At the r2SCAN ΔSCF level, Se(O) in α-Al2O3 [R-3c] (charge 0, atom: O with 4 Al at 1.82 to 2.13 Å, 2.7 Å from the defect) (remark: such values missed their lab check) shows a core-level O 1s binding-energy shift (relative to the perfect crystal) of -0.46 eV, an initial-state part of the O 1s shift (relative to the perfect crystal) of -0.27 eV and a final-state (screening) part of the O 1s shift (relative to the perfect crystal) of -0.19 eV.
According to HSE06 ΔSCF on r2SCAN geometries, an O atom (neighbours Zn at 1.81 Å (which has 3 O), Ga at 1.84 Å (4 O), In at 2.07 Å (4 O); 2.31 Å from the defect) at an O vacancy (charge +2; the missing O was bonded to 2 In and 2 Zn; nearest metals In at 2.4 Å, Zn at 2.4 Å, Zn at 2.5 Å, In at 2.7 Å and Ga at 3.4 Å) in amorphous InGaZnO4 of low density (5.24 g/cm³) (remark: not checked against measurements; a learned potential made the glass; without the cell's charged background, about 0.2 eV higher per unit of positive charge) has a core-level O 1s binding-energy shift (relative to its element's mean in the defect-free film) of 0.95 eV.
According to PBEsol ΔSCF on r2SCAN+rVV10 geometries, an O atom (in C2F3O2; bonded to C, and to Si of the surface) of reacted CF3COOH (split into C2F3O2 (on Si) and H (on O)) on dried non-crystalline SiO2 with strained, surface-exposed Si and free OH at an areal density of 1.4 nm⁻² (surface coverage 0.69 nm⁻²) (remark: not checked against measurements; one small patch, and a learned potential made the glass; the surface is metastable, as it has a lower form; other products may be lower) has a core-level O 1s binding-energy shift (relative to O bonded to C in gaseous CF3COOH) of 0.28 eV.
At the PBEsol ΔSCF on HSE06 geometries level, an O atom (bonded to 2 Ga at 1.86 to 1.95 Å and 1 Zn at 2.02 Å; 6.8 Å into the amorphous InGa3Zn2O8 from the interface) in a stack of amorphous InGa3Zn2O8 capped with amorphous HfO2 (remark: atoms' shifts narrowly missed their lab check; one small model of the interface) shows a core-level O 1s binding-energy shift (relative to the mean line inside the amorphous InGa3Zn2O8) of -0.22 eV, an initial-state part of the O 1s shift (relative to the mean line inside the amorphous InGa3Zn2O8) of -0.17 eV and a final-state (screening) part of the O 1s shift (relative to the mean line inside the amorphous InGa3Zn2O8) of -0.05 eV.
At the LAK ΔSCF on r2SCAN geometries level, an O atom (neighbours In at 2.04 Å (which has 4 O), In at 2.07 Å (5 O), In at 2.07 Å (5 O); 2.55 Å from the defect) at an O vacancy holding one H (charge +1; as H on metal; the missing O was bonded to 2 In and 1 Ga; nearest metals Ga at 1.8 Å, In at 2.6 Å, In at 2.6 Å, Ga at 2.9 Å and In at 3.6 Å) in a-In-Ga-O (cation ratio In:Ga = 3:1) (remark: not checked against measurements; a learned potential made the glass; without the cell's charged background, about 0.2 eV higher per unit of positive charge) shows a core-level O 1s binding-energy shift (relative to its element's mean in the defect-free film) of 0.13 eV.
At the HSE06 ΔSCF on r2SCAN geometries level, N(O) in alpha-SnO (charge -1, atom: O with 4 Sn at 2.17 to 2.28 Å and 1 N at 2.77 Å, 2.8 Å from the defect) (remark: such values missed their lab check) shows a core-level O 1s binding-energy shift (relative to the perfect crystal) of -0.31 eV.
At the PBEsol ΔSCF on HSE06 geometries level, an O atom (bonded to 1 Si at 1.53 Å; 0.0 Å from the defect's centre; 7.5 Å into the amorphous SiO2 from the interface) at an O dangling bond (backed by one Si) (charge -1; 7.5 Å into the amorphous SiO2 from the interface) in a stack of model structure 4 for the SiO2-on-Si(001) system (remark: atoms' shifts narrowly missed their lab check; one small model of the interface) shows a core-level O 1s binding-energy shift (relative to the same atom without the defect) of -5.20 eV, an initial-state part of the O 1s shift (relative to the same atom without the defect) of -4.25 eV and a final-state (screening) part of the O 1s shift (relative to the same atom without the defect) of -0.95 eV.
According to HSE06 ΔSCF on r2SCAN geometries, a nearest-neighbor v(Zr)–F(O) pair in baddeleyite (ZrO2) (charge -3, on the O site with 3 Zr at 2.05 to 2.16 Å, atom: O with 3 Zr at 2.04 to 2.17 Å, 2.5 Å from the defect) (remark: such values missed their lab check) has a core-level O 1s binding-energy shift (relative to the same site in the perfect crystal) of -1.30 eV and a core-level O 1s binding-energy shift (relative to the mean over O's sites in the perfect crystal) of -1.05 eV.
At the HSE06 ΔSCF level, an O atom (bonded to 1 Si at 1.64 Å and 2 Hf at 2.14 to 2.16 Å; 0.4 Å into the amorphous SiO2 from the SiO2/HfO2 interface nearest the channel's upper face) in a stack of La-doped HfO2/SiO2 on Si(001) (remark: atoms' shifts narrowly missed their lab check; one small model of the interface) shows a core-level O 1s binding-energy shift (relative to the mean line inside the amorphous SiO2 on the channel's upper face) of -0.46 eV.
According to r2SCAN ΔSCF, an O atom (of a hydroxyl; neighbours Ga at 1.89 Å (which has 4 O), Ga at 1.95 Å (5 O); H at 0.974 Å; 0.97 Å from the defect) at interstitial H (charge -1; as a hydroxyl; nearest metals Ga at 2.5 Å, Ga at 2.5 Å, Ga at 2.6 Å, Ga at 2.7 Å and Ga at 2.7 Å) in amorphous form of Ga2O3 (remark: a learned potential made the glass; metals trap two of the electrons, and in HSE06 such forms are almost never as stable as charge +1; includes a lasting rearrangement of the glass; without the cell's charged background, about 0.2 eV higher per unit of positive charge) has a core-level O 1s binding-energy shift (relative to its element's mean in the defect-free film) of 1.93 eV.
According to r2SCAN ΔSCF, an O atom (neighbours Zn at 2.04 Å (which has 4 O), Zn at 2.07 Å (4 O), In at 2.15 Å (5 O), In at 2.21 Å (6 O); 2.74 Å from the defect) at an O vacancy (charge 0; the missing O was bonded to 2 In and 2 Zn; nearest metals Zn at 1.6 Å, In at 2.0 Å, Zn at 2.1 Å, In at 2.3 Å and Zn at 3.4 Å) in a-In-Zn-O (cation ratio In:Zn = 1:1) (remark: not checked against measurements; a learned potential made the glass; it may ionize in a larger cell) has a core-level O 1s binding-energy shift (relative to its element's mean in the defect-free film) of -0.15 eV.
According to LAK ΔSCF on r2SCAN geometries, an O atom (of a hydroxyl; neighbours Zn at 2.05 Å (which has 4 O), In at 2.23 Å (6 O), In at 2.25 Å (6 O); H at 0.979 Å; 0.98 Å from the defect) at interstitial H (charge -1; as a hydroxyl; nearest metals In at 2.6 Å, Zn at 2.6 Å, In at 2.6 Å, In at 2.6 Å and Zn at 2.7 Å) in amorphous InGaZnO_x (In/Ga/Zn molar ratio 2/1/1) (remark: a learned potential made the glass; it may ionize in a larger cell; metals trap two of the electrons, and in HSE06 such forms are almost never as stable as charge +1; without the cell's charged background, about 0.2 eV higher per unit of positive charge) has a core-level O 1s binding-energy shift (relative to its element's mean in the defect-free film) of 1.67 eV.